CdO₄SnZn (space group No. 51); GGA-PBE (remark: doubtful); orientationally averaged effective hole mass (harmonic average): 3.159 mₑ
NbO₈TaY₂ (space group No. 3), at 12 gigapascals; GGA-PBEsol; orientationally averaged effective hole mass (harmonic average): 1.807 mₑ